First-principles data

DFT-r2SCAN run on GaAlScN₃ (010) surface (C2/c, monoclinic), film 13.9 angstroms in thickness finished: electron affinity χ = 2.63 eV
DFT-PBE run on SnHfO₄ (001) surface (P2₁/c, monoclinic), film 8.1 angstroms in thickness finished: electron affinity χ = 4.35 eV
HSE06@PBE run on chalcopyrite GaAgSe₂ (110) surface (I4̄2d, tetragonal), film 8.6 angstroms in thickness finished: electron affinity χ = 4.18 eV
DFT-PBEsol run on AlInSc₃N₅ (110) surface (I4mm, tetragonal), film 8.9 angstroms in thickness finished: electron affinity χ = 3.04 eV